Simulation summary

| Formula | Case | Functional | Remark | Principal ¹⁷⁷Hf hyperfine value (smallest in size) [MHz] | Principal ¹⁷⁷Hf hyperfine value (middle in size) [MHz] | Principal ¹⁷⁷Hf hyperfine value (largest in size) [MHz] |
|---|---|---|---|---|---|---|
| monoclinic HfO2 | Ru interstitial, charge +3, spin 1/2, about Ci symmetry, nucleus: Hf with 7 O at 2.03 to 2.22 Å, 3.83 Å from the atom with the most spin, mean of 2 alike | HSE06 hybrid DFT | hardly checked against measurements for such a metal; the isotropic part lacks core polarization | 6.24 | 6.38 | 8.95 |